First-principles data

We ran r²SCAN+rVV10 on monoclinic In2GaTe4Br [C2, no. 5] and found that its mass per unit volume is 5.28 g cm⁻³ and its cohesive energy is 2.94 eV per atom.
When BiSc2AlTe5 [P3m1] is calculated with r²SCAN+rVV10, the mass per unit volume is 5.67 g cm⁻³, the energy above the convex hull of competing phases is 37 meV per atom, the cohesive energy is 3.97 eV per atom and the density of states at the Fermi level is 0.09 per eV per atom.
We ran r2SCAN meta-GGA on rhombohedral NaRh2NbO6 [R3, no. 146] and found that its mass per unit volume is 6.24 g cm⁻³, its energy above the convex hull of competing phases is 44 meV per atom and its cohesive energy is 5.32 eV per atom.
We ran r²SCAN+rVV10 on monoclinic VSbF8 [C2/m, no. 12] and found that its mass per unit volume is 4.31 g cm⁻³, its energy above the convex hull of competing phases is 113 meV per atom and its cohesive energy is 4.19 eV per atom.